Relaxed structures from a DFT study of interstitial B near the interface of HfO2/SiO2 on Si(001) (model 2)

They can include metastable forms and reference structures, such as a clean host or a free molecule. Learned potentials proposed many of the starting structures, and made any amorphous part.

A periodic cell (H4Hf33O130Si122), relaxed in r2SCAN:
289
Lattice="10.8885 0 0 0 10.8885 0 -0.2638 -0.329 39.0348" pbc="T T T"
O 7.893 8.032 0.244
O 2.68 8.143 0.306
O 2.623 2.625 0.391
Si 8.951 9.243 0.531
Si 7.295 1.698 0.609
Si 1.582 6.97 0.579
Si 1.528 1.463 0.704
Si 8.923 3.507 0.684
Si 6.764 6.939 0.691
Si 3.802 9.258 0.725
Si 3.696 3.779 0.766
Si 10.712 8.094 1.746
Si 5.412 2.583 1.857
Si 10.715 2.587 1.933
Si 7.973 5.286 1.909
Si 2.625 10.785 2.043
Si 8.031 10.829 2.039
Si 2.559 5.377 2.055
Si 5.307 8.102 2.103
Si 9.405 6.691 3.19
Si 4.043 1.261 3.304
Si 1.156 3.99 3.315
Si 6.643 3.969 3.321
Si 1.167 9.397 3.257
Si 9.467 1.209 3.373
Si 3.961 6.682 3.397
Si 6.654 9.493 3.396
Si 2.607 2.624 4.633
Si 8.061 8.048 4.635
Si 8.044 2.602 4.667
Si 5.308 5.3 4.729
Si 10.71 5.358 4.67
Si 2.544 8.059 4.67
Si 10.785 10.731 4.725
Si 5.298 10.809 4.768
Si 1.273 1.238 6.015
Si 9.382 3.972 6.033
Si 1.21 6.685 6.03
Si 6.693 6.688 6.017
Si 3.913 9.407 6.046
Si 6.694 1.267 6.066
Si 3.935 3.955 6.064
Si 9.399 9.383 6.053
Si 5.325 2.611 7.427
Si 10.776 2.595 7.368
Si 2.572 5.331 7.408
Si 8.028 5.327 7.405
Si 5.302 8.03 7.382
Si 10.754 8.024 7.42
Si 2.583 10.768 7.424
Si 8.032 10.758 7.41
Si 9.41 1.24 8.739
Si 6.667 9.376 8.749
Si 3.97 1.225 8.754
Si 1.224 3.953 8.753
Si 6.685 3.978 8.786
Si 3.945 6.682 8.771
Si 9.389 6.666 8.77
Si 1.224 9.387 8.771
Si 2.614 2.597 10.094
Si 8.088 2.621 10.129
Si 5.307 5.325 10.145
Si 10.734 5.292 10.124
Si 8.023 8.017 10.133
Si 5.314 10.736 10.107
Si 10.712 10.72 10.109
Si 2.591 8.043 10.157
Si 1.223 1.205 11.363
Si 6.717 1.207 11.399
Si 3.973 3.933 11.489
Si 1.186 6.655 11.468
Si 6.68 6.665 11.517
Si 3.974 9.404 11.516
Si 9.357 9.369 11.517
Si 9.424 3.969 11.566
Si 2.541 -0.09 12.779
Si -0.029 2.528 12.807
Si 5.399 2.531 12.781
Si 2.557 5.297 12.802
Si 8.002 5.315 12.948
Si 10.699 7.974 12.877
Si 5.363 8.056 12.893
Si 7.99 10.77 12.853
Si 9.448 1.206 14.131
Si 3.93 1.272 14.099
Si 3.946 6.646 14.126
Si 1.22 9.386 14.114
Si 1.335 3.841 14.213
Si 6.684 3.835 14.271
Si 6.63 9.494 14.324
Si 9.31 6.707 14.369
Si 4.914 4.924 15.35
Si 10.511 4.928 15.367
Si 2.749 8.19 15.417
Si 3.358 3.13 15.458
Si 4.844 10.555 15.55
Si 10.608 10.562 15.463
Si 8.339 2.671 15.583
Si 8.243 8.469 15.712
O 9.385 3.88 15.917
O 3.834 9.316 15.905
O 9.49 9.483 16.012
H 0.363 0.312 16.64
O 0.523 5.311 16.634
O 2.009 7.526 16.693
H 5.217 5.28 16.763
O 5.044 0.429 16.969
O 8.028 1.879 16.961
O 3.783 2.724 17.009
O 7.516 8.298 17.169
Si 1.187 6.427 17.549
Si 4.629 1.684 17.934
O -0.052 7.175 18.244
Si 7.583 1.419 18.472
O 2.194 5.555 18.469
O 7.511 10.672 18.479
O 6.068 2.057 18.612
Si 7.556 9.061 18.625
O 3.914 7.358 18.998
O 3.557 1.447 19.136
O 4.156 9.919 19.327
O 8.906 8.597 19.373
O 6.311 8.48 19.501
O 8.639 1.944 19.568
Si 10.3 7.808 19.631
Si 3.115 6.107 19.677
Si 4.723 8.491 19.823
Si 3.626 0.261 20.217
O 4.241 5.11 20.223
O 0.569 8.685 20.254
O 10.418 3.739 20.547
O 9.886 6.542 20.613
Si 9.639 2.325 20.843
O 6.83 5.68 20.84
O 2.03 6.475 20.845
O 2.219 10.697 20.914
O -0.143 1.095 21.02
Si 5.426 5.035 21.335
O 4.175 8.312 21.346
O 4.601 0.626 21.429
O 5.566 3.485 21.725
Hf 1.969 8.407 21.678
Hf 8.259 6.584 21.835
O 6.964 10.394 21.792
Si 1.033 0.462 21.93
Hf 0.248 5.125 21.855
O 8.75 2.346 22.206
O 9.061 8.619 22.272
Si 5.616 0.102 22.543
O 6.774 7.845 22.623
Si 7.625 9.248 22.729
O 0.688 9.91 22.652
O 5.051 5.707 22.81
O 9.256 5.3 22.884
O 0.568 7.233 22.907
O 1.711 1.449 22.967
O 0.031 3.519 23.004
O 2.046 4.915 23.071
O 6.021 1.35 23.506
O 2.874 8.07 23.483
O 5.189 9.811 23.576
Hf 5.463 3.426 23.676
Hf 4.893 7.669 23.658
Hf 9.158 3.211 23.962
Hf 10.424 8.734 23.967
Hf 1.642 3.107 24.131
O 7.877 9.827 24.221
O 3.688 2.793 24.314
O 7.272 3.904 24.284
Hf 1.984 6.442 24.439
O 8.973 7.55 24.813
O 0.58 5.117 25.191
O 3.787 6.535 25.242
Hf 6.7 0.392 25.324
O 8.321 1.77 25.301
O -0.077 2.321 25.264
O 6.14 7.471 25.259
O -0.027 10.145 25.357
O 0.681 7.718 25.55
O 5.292 4.423 25.78
O 9.112 4.352 25.974
Hf 9.971 6.21 26.026
O 5.839 2.026 26.072
O 2.067 3.423 26.135
Hf 7.625 8.518 26.288
Hf 9.844 0.747 26.383
Hf 3.953 2.844 26.432
Hf 7.188 3.582 26.47
O 5.681 10.067 26.452
O 8.238 10.44 26.618
Hf 5.225 6.301 26.799
Hf 0.231 3.602 27.037
Hf 1.139 9.283 27.036
O 3.054 9.025 27.227
O 3.441 1.132 27.317
O 9.134 7.561 27.327
O 6.844 5.197 27.569
O 6.482 7.773 27.749
O 9.752 2.214 27.801
O -0.086 5.487 27.77
O 0.146 -0.062 27.884
O 4.022 3.716 28.243
Hf 4.521 10.298 28.196
O 3.897 6.398 28.302
O 7.179 2.734 28.396
O 1.18 2.574 28.456
O 0.876 7.973 28.502
O 6.54 10.291 29.072
Hf 3.033 2.157 29.223
Hf 10.059 6.975 29.186
Hf 2.785 7.97 29.406
O 2.635 10.113 29.44
O 4.69 1.015 29.46
Hf -0.196 1.373 29.605
Hf 7.178 4.442 29.638
O 4.67 8.669 29.571
O 8.945 5.363 29.683
Hf 6.664 1.288 29.819
Hf 6.577 8.165 29.754
O 8.79 8.406 29.886
Hf 4.166 5.043 30.016
O 6.105 6.162 30.013
O 8.68 0.759 30.173
O 5.532 3.358 30.434
O 2.708 3.715 30.503
O 1.761 1.385 30.602
O 2.837 6.339 30.654
O -0.013 10.474 30.766
O -0.092 6.427 30.943
O 10.631 2.866 30.985
Hf 9.023 9.999 31.229
O 7.973 3.617 31.252
O 1.884 8.425 31.27
Hf 2.056 10.384 31.408
Hf 9.751 4.628 31.526
O 7.121 9.039 31.594
O 6.194 1.058 31.788
O 3.883 10.597 32.124
Hf 1.687 2.876 32.163
O 4.872 5.101 32.159
Hf 1.519 6.634 32.298
Hf 5.438 2.986 32.575
O 0.829 4.67 32.56
O 5.258 7.728 32.651
O 3.523 2.82 32.761
Si 5.246 0.112 32.877
O 1.402 0.753 33.022
Si 6.285 8.926 33.015
O 9.011 5.338 33.235
Si 4.647 6.319 33.219
O 9.004 10.32 33.211
O 3.087 6.492 33.52
O 0.443 7.747 33.562
O 5.207 1.294 33.968
O 6.439 3.672 34.102
O 7.364 8.584 34.203
O 1.442 2.684 34.49
Si 1.775 1.013 34.584
O 5.518 6.092 34.567
Si 8.572 9.624 34.606
Si 9.189 5.211 34.819
Si -0.023 7.729 35.082
O 3.161 0.532 35.156
O 10.062 3.87 35.161
Si 6.322 4.831 35.169
O 9.853 8.967 35.354
O 10.017 6.42 35.478
O 0.594 0.488 35.629
Si 0.696 3.618 35.604
O 7.81 5.202 35.667
O 1.554 4.953 35.82
O 7.917 10.572 35.78
O 1.275 7.63 36.098
O 5.45 4.438 36.488
Si 1.842 6.252 36.726
Si 0.179 1.19 37.012
O 0.666 2.738 36.981
O 3.449 6.29 36.999
Si 8.295 0.075 37.282
O 9.471 1.178 37.264
Si 4.605 5.29 37.532
O 7.037 0.725 38.122
O 1.052 5.988 38.16
O 8.877 9.693 38.159
O 0.828 0.469 38.328
H 9.033 3.606 38.35
O 5.644 6.155 38.441
O 3.899 4.169 38.456
H 4.169 9.512 38.552

A periodic cell (BH8Hf66O260Si244, charge +3), relaxed in HSE06:
579
Lattice="10.8885 10.8885 0 -10.8885 10.8885 0 -0.2638 -0.329 39.0348" pbc="T T T"
O -2.934 7.975 0.199
O 7.948 7.977 0.204
O 2.741 8.066 0.255
O 2.739 18.958 0.258
O -8.226 13.454 0.356
O 2.663 13.456 0.363
Si 1.644 6.907 0.62
Si -1.87 9.166 0.569
Si 9.011 9.167 0.585
Si 1.647 17.791 0.612
Si -4.042 6.876 0.703
Si 6.84 6.879 0.709
Si -3.532 12.512 0.652
Si 7.331 12.505 0.676
Si -1.916 14.32 0.748
Si -1.933 3.426 0.754
Si -7.046 9.182 0.756
Si 3.842 9.185 0.754
Si -9.312 12.311 0.775
Si 1.574 12.312 0.765
Si -7.139 14.583 0.809
Si 3.743 14.587 0.821
Si -0.118 8.023 1.759
Si -0.118 18.907 1.755
Si -2.864 5.231 1.937
Si -5.424 13.395 1.871
Si 5.454 13.4 1.889
Si -2.861 16.12 1.929
Si -0.125 2.526 1.981
Si -2.801 10.751 2.044
Si -0.119 13.415 1.983
Si 2.62 5.306 2.064
Si -5.524 8.024 2.094
Si 5.359 8.028 2.099
Si -8.218 10.714 2.058
Si 2.667 10.716 2.055
Si 8.081 10.749 2.063
Si 2.613 16.197 2.071
Si -1.424 6.626 3.213
Si -1.424 17.515 3.212
Si 1.21 3.938 3.345
Si 1.212 9.334 3.276
Si -6.794 12.077 3.321
Si 4.087 12.075 3.328
Si -4.197 14.796 3.331
Si 6.688 14.8 3.341
Si 1.211 20.22 3.275
Si 4.017 6.617 3.41
Si -4.191 9.425 3.403
Si 6.692 9.422 3.416
Si -1.375 12.023 3.396
Si 9.514 12.024 3.402
Si 1.206 14.828 3.352
Si 4.017 17.507 3.41
Si -2.777 7.99 4.634
Si -8.225 13.451 4.636
Si 2.66 13.452 4.641
Si -2.777 18.876 4.636
Si -0.125 5.302 4.687
Si 2.597 7.998 4.667
Si -0.055 10.665 4.737
Si -2.797 13.429 4.666
Si 8.091 13.431 4.67
Si -5.53 16.127 4.734
Si 5.356 16.131 4.739
Si -0.129 16.191 4.69
Si 2.598 18.888 4.667
Si -0.052 21.553 4.739
Si -5.541 10.741 4.77
Si 5.342 10.741 4.777
Si -1.462 3.914 6.038
Si -4.145 6.632 6.02
Si 1.262 6.635 6.038
Si -9.563 12.068 6.018
Si 1.322 12.068 6.02
Si -1.465 14.802 6.039
Si -4.145 17.516 6.019
Si 1.262 17.525 6.038
Si -6.931 9.349 6.051
Si -1.445 9.323 6.061
Si 3.955 9.346 6.055
Si -4.15 12.098 6.067
Si 6.738 12.099 6.069
Si -6.904 14.786 6.069
Si 3.983 14.787 6.072
Si -1.444 20.211 6.061
Si -0.062 2.54 7.359
Si -2.813 5.273 7.401
Si 2.621 5.277 7.402
Si -5.539 7.976 7.374
Si -0.082 7.973 7.419
Si 5.349 7.973 7.374
Si -8.256 10.715 7.422
Si -2.809 10.707 7.403
Si 2.629 10.714 7.423
Si 8.08 10.707 7.403
Si -5.513 13.445 7.423
Si -0.065 13.428 7.361
Si 5.375 13.446 7.424
Si -2.815 16.159 7.403
Si 2.619 16.167 7.403
Si -0.081 18.863 7.42
Si 1.271 3.902 8.744
Si -4.177 9.327 8.738
Si 6.712 9.325 8.736
Si -6.872 12.065 8.749
Si -1.432 12.078 8.733
Si 4.016 12.065 8.748
Si 9.458 12.079 8.732
Si 1.269 14.792 8.744
Si -1.45 6.615 8.76
Si 3.991 6.63 8.764
Si 1.267 9.343 8.774
Si -4.159 14.815 8.785
Si 6.731 14.817 8.784
Si -1.449 17.502 8.759
Si 3.99 17.521 8.764
Si 1.268 20.234 8.774
Si -0.106 5.244 10.107
Si -2.815 7.972 10.108
Si 2.638 7.997 10.144
Si -5.527 10.687 10.09
Si -0.133 10.681 10.104
Si 5.361 10.687 10.087
Si -8.228 13.439 10.079
Si 2.659 13.44 10.077
Si -2.75 13.463 10.118
Si 8.14 13.464 10.117
Si -0.107 16.133 10.108
Si -5.539 16.165 10.134
Si 5.349 16.166 10.132
Si -2.813 18.86 10.107
Si 2.638 18.886 10.145
Si -0.131 21.571 10.105
Si 1.229 6.611 11.449
Si -4.126 12.049 11.378
Si 6.763 12.049 11.375
Si -9.624 12.066 11.361
Si 1.264 12.064 11.357
Si 1.229 17.5 11.448
Si -4.162 6.626 11.487
Si -1.493 9.327 11.5
Si -6.87 9.365 11.501
Si 4.02 9.364 11.499
Si -6.877 14.774 11.478
Si 4.012 14.775 11.476
Si -4.159 17.515 11.486
Si -1.491 20.215 11.5
Si -1.415 3.929 11.555
Si -1.415 14.817 11.555
Si 5.444 13.37 12.748
Si 0.022 2.506 12.81
Si 2.599 5.259 12.78
Si -0.149 7.931 12.847
Si -2.857 10.73 12.831
Si 8.032 10.73 12.829
Si -8.308 10.76 12.755
Si 2.581 10.761 12.752
Si -5.443 13.371 12.751
Si 0.021 13.391 12.806
Si 2.6 16.148 12.779
Si -0.148 18.82 12.848
Si -2.846 5.281 12.912
Si -5.467 8.02 12.858
Si 5.425 8.022 12.855
Si -2.844 16.17 12.913
Si 4.011 6.611 14.07
Si 1.257 9.346 14.08
Si -6.919 12.125 14.074
Si -1.396 12.051 14.105
Si 3.969 12.124 14.072
Si 9.492 12.051 14.104
Si 4.007 17.498 14.076
Si 1.257 20.233 14.085
Si 1.376 3.838 14.23
Si -4.158 14.686 14.226
Si 1.376 14.722 14.222
Si 6.729 14.684 14.223
Si -1.549 6.674 14.336
Si -4.223 9.463 14.306
Si 6.666 9.464 14.306
Si -1.546 17.562 14.338
Si -8.074 8.156 15.347
Si 2.817 8.157 15.336
Si -5.926 15.773 15.297
Si 4.961 15.769 15.297
Si -0.365 4.913 15.364
Si -0.24 10.52 15.429
Si -7.491 13.991 15.403
Si 3.394 13.988 15.401
Si -0.36 15.799 15.36
Si -0.241 21.409 15.429
Si -2.511 2.638 15.525
Si -6.011 10.521 15.517
Si 4.876 10.523 15.517
Si -2.509 13.529 15.527
Si -2.602 8.444 15.678
Si 8.287 8.444 15.677
O -1.469 3.836 15.897
O -7.016 9.282 15.893
O 3.871 9.282 15.89
O -1.466 14.726 15.901
O -1.36 9.454 16.012
O -1.36 20.343 16.013
O 2.109 7.435 16.619
H -10.482 11.156 16.611
H 0.409 11.153 16.611
O 2.112 18.332 16.638
H 5.263 5.237 16.715
O 0.377 5.357 16.728
H 5.262 16.119 16.716
O 0.405 16.235 16.714
O -2.834 12.759 16.938
O 8.053 12.758 16.936
O -5.814 11.26 16.974
O 5.066 11.261 16.976
O -7.076 13.584 16.977
O 3.803 13.582 16.976
O -3.303 8.295 17.187
O 7.583 8.295 17.183
Si 1.173 6.484 17.488
Si 1.18 17.361 17.494
Si -6.231 12.546 17.873
Si 4.653 12.55 17.874
O 0.041 7.421 18.173
O 0.031 18.275 18.18
Si -3.28 12.317 18.423
Si 7.606 12.318 18.421
O 2.083 5.627 18.534
O -3.283 10.677 18.53
O 7.602 10.678 18.528
O 2.088 16.502 18.54
Si -3.315 9.07 18.604
Si 7.575 9.069 18.601
O -4.803 12.91 18.602
O 6.083 12.913 18.597
O -6.97 7.351 19.084
O 3.905 7.378 19.072
O -7.301 12.338 19.112
O 3.591 12.353 19.122
O -6.793 9.894 19.386
O 4.111 9.915 19.395
O -4.578 8.532 19.512
O -2.053 8.502 19.498
O 6.312 8.531 19.507
O -2.047 19.395 19.488
O -2.253 2.004 19.55
Si -0.535 7.894 19.576
O -2.246 12.889 19.55
Si -0.542 18.769 19.579
Si 3.052 6.148 19.688
Si 3.055 17.016 19.699
Si -6.152 8.5 19.856
Si 4.739 8.512 19.853
Si -7.262 11.186 20.2
Si 3.636 11.202 20.212
O 4.132 5.106 20.25
O 0.542 8.784 20.323
O 4.126 15.97 20.269
O 0.546 19.655 20.315
O -0.884 6.568 20.512
O -0.893 17.452 20.531
O -0.404 3.734 20.603
O -0.401 14.624 20.604
O -4.159 5.774 20.726
O -4.15 16.669 20.726
Si -1.244 2.335 20.791
Si -1.24 13.224 20.793
O 2.019 6.558 20.906
O 2.019 17.432 20.914
O -0.17 1.085 20.979
O -8.658 10.75 20.958
O 2.239 10.761 20.967
O -0.159 11.981 20.989
Si -5.497 15.965 21.254
Si 5.391 15.951 21.269
O -6.66 8.335 21.415
O 4.23 8.338 21.411
O -6.291 11.542 21.428
O 4.6 11.558 21.447
Hf -2.66 6.742 21.538
Hf -2.656 17.614 21.572
Hf 1.981 8.493 21.679
O -5.309 14.425 21.671
O 5.587 14.417 21.697
Hf 1.971 19.374 21.683
Hf 0.208 5.228 21.784
O -3.881 10.504 21.848
O 6.999 10.499 21.847
Hf 0.219 16.107 21.793
Si -9.881 11.399 21.907
Si 1.019 11.412 21.918
O -2.087 2.379 22.194
O -2.087 13.268 22.192
O -1.821 8.695 22.324
O -1.826 19.571 22.316
Si -5.254 11.096 22.536
O -4.107 7.919 22.576
O 6.781 7.915 22.585
Si 5.635 11.093 22.55
O -1.768 5.471 22.67
O -10.194 9.986 22.699
O 0.706 9.997 22.707
O -1.764 16.326 22.693
O -5.835 5.712 22.789
O 5.054 5.712 22.782
Si -3.267 9.314 22.757
Si 7.622 9.313 22.757
O 1.607 1.582 22.916
O 1.614 12.473 22.94
O 0.568 7.318 22.97
O 0.562 18.195 22.972
O -0.056 3.804 23.15
O 2.04 4.987 23.132
O 2.042 15.867 23.142
O -0.04 14.67 23.151
O -8.002 8.151 23.509
O 2.89 8.154 23.505
O -4.92 12.363 23.513
O 5.973 12.352 23.537
Hf -5.996 7.721 23.579
Hf 4.897 7.733 23.59
O -5.621 9.936 23.634
O 5.262 9.923 23.635
Hf -5.525 14.477 23.596
Hf 5.37 14.46 23.625
Hf -1.821 3.297 23.902
Hf -1.813 14.197 23.894
Hf -0.472 8.803 23.958
Hf -0.493 19.679 23.968
Hf 1.585 3.17 24.117
Hf 1.594 14.061 24.15
O -3.711 3.975 24.3
O -3.017 9.866 24.268
O 7.887 9.873 24.258
O -7.224 13.743 24.339
O -3.717 14.861 24.281
Hf 1.977 6.519 24.441
O 3.665 13.73 24.368
Hf 1.97 17.403 24.445
O -1.904 7.663 24.936
O -1.91 18.533 24.938
O -0.153 2.399 25.221
O 3.821 6.576 25.194
O -4.741 7.517 25.239
O 6.152 7.518 25.248
O 3.82 17.446 25.177
Hf -4.29 11.312 25.264
Hf 6.618 11.307 25.293
O -2.656 12.738 25.273
O 8.242 12.739 25.28
O -0.158 13.285 25.254
O 0.657 5.243 25.393
O -0.05 10.225 25.398
O 0.667 16.109 25.41
O -0.041 21.098 25.388
O 0.676 7.824 25.61
O 0.67 18.691 25.614
O -1.781 4.467 25.941
O -5.654 15.292 25.878
O -1.793 15.339 25.928
O 5.227 15.272 25.887
O 2.007 3.326 26.146
Hf -0.916 6.32 26.106
Hf -0.916 17.194 26.12
O -5.078 12.873 26.23
O 2.011 14.204 26.184
Hf -1.107 0.829 26.3
Hf -3.305 8.594 26.282
Hf 7.575 8.589 26.328
Hf -1.12 11.718 26.306
O 5.824 12.866 26.264
Hf -3.713 3.601 26.421
O -5.252 10.046 26.432
O 5.653 10.034 26.447
Hf -6.99 13.682 26.441
Hf -3.725 14.481 26.377
Hf 3.904 13.66 26.477
O -2.737 10.538 26.622
O 8.169 10.534 26.616
Hf -5.674 6.302 26.705
Hf 5.229 6.333 26.721
Hf 0.213 3.691 27.023
Hf 0.204 14.571 27.048
Hf 1.085 20.242 27.042
Hf 1.084 9.368 27.051
O -7.567 11.91 27.222
O -7.895 8.917 27.306
O 2.988 8.922 27.325
O 3.325 11.889 27.26
O -1.828 7.67 27.443
O -1.797 18.552 27.43
O -4.014 5.255 27.533
O -3.997 16.123 27.525
O -1.119 2.289 27.711
O -4.507 7.807 27.767
O 6.41 7.778 27.795
O -1.177 13.163 27.761
O -0.17 5.576 27.878
O -10.809 10.9 27.87
O 0.02 10.894 27.907
O -0.225 16.419 27.899
Hf -6.433 10.258 28.095
O 3.857 6.244 28.211
Hf 4.495 10.234 28.154
O 3.867 17.125 28.198
O -3.608 13.696 28.342
O -7.078 14.428 28.339
O 7.327 13.734 28.353
O 3.818 14.385 28.382
O 0.791 8.072 28.533
O 0.811 18.947 28.547
O 1.122 2.718 28.56
O 1.088 13.56 28.568
O -4.415 10.228 29.109
O 6.475 10.169 29.083
Hf -0.913 7.072 29.236
Hf 2.767 7.72 29.228
Hf -8.034 12.738 29.21
Hf 2.859 12.674 29.227
Hf 2.772 18.554 29.215
O -8.362 10.511 29.325
O -6.155 11.948 29.256
Hf -0.941 18.048 29.276
O 2.568 10.454 29.377
O 4.733 11.89 29.351
Hf -0.313 1.349 29.473
Hf -3.702 4.54 29.536
Hf -0.365 12.279 29.495
Hf -3.712 15.47 29.482
O 4.49 8.64 29.572
O -6.427 8.673 29.552
Hf -4.253 12.243 29.588
Hf 6.697 12.205 29.612
O -1.961 5.438 29.743
Hf -4.501 8.134 29.709
O 8.703 11.619 29.715
Hf 6.462 8.237 29.81
O -2.038 16.42 29.845
Hf 4.122 4.817 29.94
O -4.959 6.091 29.97
O 5.925 6.078 29.961
Hf 4.125 15.606 30.041
O -2.308 11.731 30.148
O -2.278 19.369 30.063
O -2.418 8.325 30.178
O 5.709 14.144 30.291
O -5.211 14.224 30.265
O 2.683 6.051 30.467
O 2.703 16.921 30.471
O 1.403 12.204 30.595
O -9.41 12.257 30.631
O -0.245 10.31 30.716
O -0.211 21.346 30.849
O 2.97 3.296 30.882
O 2.916 14.127 30.871
O -0.155 6.548 31.006
O -0.113 17.407 30.993
O -0.383 2.897 31.101
O 1.967 8.307 31.067
O -0.407 13.804 31.07
O 2.044 19.229 31.092
Hf -2.072 10.059 31.231
Hf -9.025 10.308 31.233
Hf 1.83 10.274 31.268
Hf 8.666 10.296 31.298
O -3.004 3.885 31.387
O -3.033 14.661 31.389
O 7.075 12.062 31.547
Hf -1.167 4.783 31.592
Hf -1.142 15.68 31.601
O 6.866 9.23 31.673
O -4.38 9.435 31.676
O -7.026 10.694 31.733
O -4.633 12.01 31.718
Hf 1.403 2.83 32.066
O 3.548 10.471 32.142
Hf 1.373 13.668 32.084
Hf 1.581 6.632 32.231
Si -5.519 10.703 32.161
O 4.973 15.658 32.15
O -5.88 15.795 32.201
Hf 1.585 17.516 32.23
Hf -4.72 14.124 32.344
Hf 6.228 13.816 32.358
O 0.834 4.69 32.466
O 0.821 15.559 32.48
O -5.411 7.418 32.652
O 5.369 7.576 32.679
O -9.357 11.564 33.029
O 1.22 11.636 32.959
O 4.767 12.617 32.973
Si 6.272 8.841 33.149
Si -6.127 6.01 33.184
Si 4.76 6.174 33.239
Si -4.624 8.676 33.228
O -2.026 10.317 33.191
O -1.86 5.479 33.285
O 8.959 10.393 33.264
O -1.886 16.295 33.291
O 3.213 17.215 33.316
O 3.184 6.322 33.37
Si 4.318 11.14 33.383
O -6.293 12.991 33.484
O 0.629 7.717 33.576
O 0.66 18.604 33.581
O -5.415 10.051 33.68
O 5.469 10.077 33.81
O -3.342 8.388 34.127
O 7.5 8.472 34.143
O 6.682 14.316 34.2
O -4.199 14.428 34.184
O 1.387 2.691 34.383
B -6.862 12.356 34.368
O 1.585 13.549 34.396
O -5.331 5.784 34.544
Si 1.744 11.857 34.483
O 5.626 5.908 34.561
Si -2.257 9.564 34.624
Si 8.625 9.576 34.633
O 3.246 11.324 34.623
Si -9.296 11.934 34.577
Si -1.676 5.288 34.868
Si -1.606 16.104 34.867
O -0.692 14.754 35.014
O -0.797 3.923 35.085
Si 0.121 7.725 35.096
O -7.71 11.767 35.127
Si 0.128 18.597 35.097
O -0.872 9.01 35.225
O -0.896 19.842 35.25
Si -4.473 4.604 35.252
Si -4.432 15.6 35.268
O -0.825 6.485 35.497
O -0.76 17.308 35.469
Si 0.685 3.655 35.607
Si 0.8 14.493 35.565
O -3.04 5.193 35.704
O -10.222 11.3 35.682
O 0.83 11.313 35.671
O -2.959 16.038 35.741
O 1.599 4.935 35.788
O -2.987 10.383 35.811
O 7.937 10.411 35.843
O 1.647 15.818 35.775
O 1.403 7.577 36.094
O 1.419 18.462 36.094
O 5.523 15.137 36.534
O -5.37 15.183 36.499
Si 1.944 6.198 36.785
Si 1.966 17.076 36.776
O 0.682 2.68 36.881
O 0.717 13.571 36.877
O 3.556 6.155 36.95
O -1.353 11.938 37.043
Si 0.247 12.022 37.026
O 3.579 17.051 36.952
Si 0.167 1.149 37.083
O -1.419 1.108 37.163
Si -2.532 10.859 37.314
Si 8.314 10.863 37.351
Si 4.693 5.175 37.591
Si 4.704 16.053 37.592
O 7.075 11.546 38.148
O -3.757 11.575 38.107
O 1.127 5.923 38.159
O -1.909 9.626 38.168
O 8.975 9.641 38.197
O 1.145 16.806 38.151
O -10.04 11.354 38.35
O 0.842 11.354 38.349
H -1.827 3.496 38.404
O -5.114 6.042 38.412
O 5.758 6.044 38.419
H -1.803 14.368 38.393
O 3.955 4.055 38.453
O 3.947 14.972 38.484
H -6.682 9.453 38.582
H 4.208 9.452 38.581
